DFT results

ordered Ag2Te0.5Se2.5 (space group I4/m) by DFT-LDA => DOS within ~0.2 eV of EF 0.480 states/eV per atom
Mg-Pd-Bi compound Mg2PdBi (space group P4/mmm), (110)-oriented surface, 4.6 Å slab by HSE => calculated band gap 0.00 eV
B2 RuV(110) (space group Pm-3m), 6.3 Å slab by HSE12s (remark: doubtful: it includes the strain energy of another functional's geometry) => γ_surf 2.49 J/m²
Pt-Co-Rh-Al compound PtCo3Rh2Al6 (space group Amm2) by PET-OMat-S (machine-learned potential) => shear sound speed (polycrystalline) 2.609 km s⁻¹, θD from the mean sound velocity 373.3 K
FeIrO4 (space group I41md), neutral Ir vacancy, 24-atom cell by mBEEF => DOS within ~0.4 eV of EF 0.382 states/eV per atom, degree of spin polarisation around EF 12.86 %, total magnetic moment per cell 1.151 μB, maximum local spin moment 1.950 μB
ordered MoAs0.5P0.5 (space group P-6m2), tungsten dopant on a molybdenum site (W_{Mo}), sublattice concentration 1/18 by SevenNet-l3i5 (machine-learned potential) => substitution energy 0.57 eV
Fe-Ir-Pt compound FeIrPt6 (space group I4/mmm), (100)-oriented surface, 3.9 Å slab by PBEsol+DMFT => long-time d-shell moment in the paramagnet (maximum over sites) 2.860 μB, maximum instantaneous local moment of a d shell 3.016 μB
Sr3Bi2 (space group R-3) by SCAN+rVV10 (remark: doubtful: it includes the strain energy of another functional's geometry) => formation energy per atom -1.04 eV per atom
Mg-La-In compound Mg2La3In4 (space group C2/m), neutral antisite magnesium on the indium sublattice (Mg_{In}) (3-fold site), 36-atom simulation cell by GGA-PBEsol => DOS within ~0.4 eV of EF 0.717 states/eV per atom
CaCuAl (space group Pnma), (100) surface, 3.5 Å film by HSE (remark: doubtful) => work function φ 3.11 eV
potassium thorium gold telluride K2ThAu2Te4 (space group C2/m), (010)-oriented surface, 9.1 Å slab by r²SCAN => valence band maximum below the vacuum level 4.43 eV
Al6PAs5 (space group C2), (100) surface, 12.0 Å film by DFT-LDA (remark: doubtful: it includes the strain energy of another functional's geometry) => γ_surf 0.90 J/m²
calcium indium oxide Ca6InO8 (space group Fm-3m), neutral oxygen vacancy (V_{O}) (5-fold site), relative to the pure elements, supercell of 30 atoms by HSE (remark: doubtful: it includes the strain energy of another functional's geometry) => E_f -0.69 eV
Ca-Zn-In compound Ca4Zn3In (space group I4/mmm), neutral calcium vacancy (V_{Ca}), 32-atom simulation cell by DFT-LDA (remark: doubtful) => DOS within ~0.4 eV of EF 0.657 states/eV per atom
LaPtPdAl2 (space group P4/nmm) by optB88-vdW (remark: doubtful: it includes the strain energy of another functional's geometry) => formation energy per atom -1.06 eV per atom
wolframite-type VFeO4(001), 4.8 Å slab by r²SCAN (remark: not the ground state) => valence band maximum below the vacuum level 7.70 eV
Ru-Co-Al compound RuCoAl (space group Cmcm), (001)-oriented surface, 4.2 Å slab by DFT-LDA => magnetic moment 0.51 μB per atom
C15 ZrMo2 (space group Fd-3m), Ta substituting for Zr, 1 in 8 by DFT-LDA (remark: doubtful: it includes the strain energy of another functional's geometry) => substitution energy 0.65 eV
TaMoS3Te (space group Imm2), neutral Ta-on-Mo antisite, 24-atom cell, from the pure elements by HSE (remark: doubtful: it includes the strain energy of another functional's geometry) => E_f -1.20 eV
ZrRhZnIn (space group F-43m), Ta substituting for Zr, 1 in 8 by HSE => DOS within ~0.4 eV of EF 0.195 states/eV per atom
BaPd2InGe (space group P4/nmm) by PET-OMAD-S (machine-learned potential) => elastic tensor component C44 24.21 GPa, VRH Poisson's ratio 0.374, aggregate compressional wave velocity VP 3.607 km s⁻¹, shear sound speed (polycrystalline) 1.617 km s⁻¹, θD from the mean sound velocity 194.1 K
cuprite (Cu2O), arsenic dopant on a copper site (As_{Cu}), sublattice concentration 1/16 by LDA+U (remark: doubtful: the moment doesn't fit the electron count, so bands are partly filled on this k-mesh) => total magnetic moment per cell 1.851 μB, maximum local spin moment 0.317 μB
Sb8Se3 (space group C2/m), Br substituting for Se (3-fold site), 1 in 9 by rVV10 => substitution energy -0.28 eV
Sr-Cu-Ga-Al compound SrCuGa2Al (space group I-4m2), silicon dopant on a gallium site (Si_{Ga}), sublattice concentration 1/10 by PET-MAD-S 1.6 (machine-learned potential) => substitution energy -0.03 eV